AuHf8Ti15O48 (Cm)
functional: r2SCAN meta-GGA
formation enthalpy: -3.3 eV per atom